Simulation summary

triclinic Hf<sub>2</sub>Ta<sub>4</sub>Rh<sub>7</sub>GeSb<sub>5</sub>Te in #1 / r2SCAN meta-GGA / E<sub>form</sub> -0.7 eV atom⁻¹
La7ThTa7SiO32 in P1 / r2SCANh / net magnetic moment μ 0.0 μB/atom
rhombohedral Zr<sub>5</sub>Si<sub>2</sub>C<sub>2</sub>N<sub>6</sub> in #166 / r2SCAN meta-GGA / calculated density 5.95 g/cm³ / E<sub>hull</sub> (compound itself excluded from the hull) 103 meV atom⁻¹ / atomisation energy per atom 6.86 eV atom⁻¹ / density of states at the Fermi level 0.10 per eV per atom
BiNbO5 in P21/c / r2SCAN meta-GGA / incompressibility 110 GPa
monoclinic K<sub>2</sub>PbZnO<sub>4</sub> in #13 / r2SCAN meta-GGA / calculated density 6.06 g/cm³ / E<sub>hull</sub> (compound itself excluded from the hull) 41 meV atom⁻¹ / atomisation energy per atom 3.59 eV atom⁻¹
orthorhombic Ba<sub>2</sub>TaAs<sub>3</sub> in #62, temperature: 300, carriers: electrons, doping: 19 / r2SCAN meta-GGA / electron mobility μ<sub>e</sub> at room temperature along the second-highest-mobility axis (AMSET) 32 cm²/(V s) / polar optical phonon (POP) fraction of intrinsic electron scattering at room temperature 97 % / Fröhlich scattering rate for electrons in the pristine material at room temperature 72.7 per ps / AMSET-calculated mobility at room temperature for an electron concentration of 10¹⁹ cm⁻³ 56 cm²/(V s) / electron conductivity σ<sub>n</sub> at room temperature (10¹⁹ electrons/cm³, AMSET) 90 S/cm / (S²σ)_max along the best-performing axis (n-type, T = 300 K, AMSET) 42.7 μW/(cm K²)
tetragonal Cs<sub>2</sub>CaI<sub>4</sub> in #139 / r2SCAN+rVV10 / E<sub>form</sub> -1.8 eV atom⁻¹
orthorhombic NaCdInI<sub>4</sub> in #62, start: r²SCAN / G₀W₀@r2SCAN / minimum direct band gap E<sub>g</sub> (G0W0 on r2SCAN) 3.37 eV / direct QP gap minus fundamental QP gap (G_0W_0 from r2SCAN) 0.05 eV
low-temperature 4H-SrMnO<sub>3</sub> / r2SCAN+U / net magnetic moment μ 0.0 μB/atom
tetragonal Ag<sub>2</sub>MgSiSe<sub>4</sub> in #121 / the study of doping limits (r2SCAN+rVV10, against HSE06's band edges) / n-type doping limit (E<sub>CBM</sub> − E<sub>F</sub>) 0.92 eV / p-type pinning energy relative to the VBM 0.08 eV / larger of the n-type and p-type doping limits 0.92 eV
orthorhombic Cu<sub>3</sub>WAsSe<sub>3</sub> in #28 / r2SCAN meta-GGA / shear modulus of elasticity 26 GPa / tensile modulus 65 GPa
HoAgO2 in R-3m / HSE06 hybrid DFT (remark: 4f levels left out) / calculated minimum direct band gap 4.34 eV
Tc3N in P-6m2 / r2SCAN meta-GGA / E<sub>form</sub> -0.2 eV atom⁻¹
orthorhombic In<sub>2</sub>VO<sub>4</sub>(AsO<sub>4</sub>) in #38 / HSE06 hybrid DFT / calculated energy band gap 4.2 eV
tetragonal Ag<sub>3</sub>Ge<sub>5</sub>As<sub>6</sub> in #82 / r2SCAN meta-GGA / V/N 22 A^3/atom
monoclinic SnNb<sub>8</sub>O<sub>21</sub> in #13 / r2SCAN meta-GGA / net magnetic moment μ 0.0 μB/atom